crystal & space group & case & functional & result \\
\hline
Ni$_{6}$RhW & I4/mmm & (100) face, film thickness 9.1 Å & HISS & density of states within about 0.2 eV of the Fermi level 0.272 states/eV per atom; spin polarisation near the Fermi level 7.73 %; largest spin moment on one atom 1.436 μB \\
Rh$_{3}$Ir & - & slab model of the (111) surface, ~11 Å thick, outermost Ir replaced by Pt & DFT-LDA & density of states within about 0.2 eV of the Fermi level 1.332 states/eV per atom \\
La2PdGa10 & - & (101) film, about 13 Å thick (on the ordered crystal's own axes), with In for the outermost Ga & r2SCAN meta-GGA & density of states within about 0.2 eV of the Fermi level 0.310 states/eV per atom \\
InPt$_{4}$Sc$_{3}$ & R$\bar{3}$m & (10$\bar{1}$0) face, film thickness 6.6 Å & DFT (PBEsol) & density of states within about 0.2 eV of the Fermi level 0.573 states/eV per atom \\
ZnPt$_{2}$Sc & P4/mmm & (110) face, film thickness 7.0 Å & vdW-DF & density of states within about 0.2 eV of the Fermi level 0.313 states/eV per atom \\
Al$_{4}$Ta$_{2}$Zr & I4/mmm & (101) face, film thickness 12.6 Å & HSE06 hybrid DFT & density of states within about 0.2 eV of the Fermi level 0.379 states/eV per atom \\
Cr$_{5}$W$_{4}$ & I4/mmm & (110) face, film thickness 12.6 Å & r2SCAN meta-GGA & density of states within about 0.2 eV of the Fermi level 0.714 states/eV per atom \\
Ga$_{2}$Nb$_{2}$Hf & P4/mbm & (100) face, film thickness 10.5 Å & HSE06 hybrid DFT & density of states within about 0.2 eV of the Fermi level 0.716 states/eV per atom \\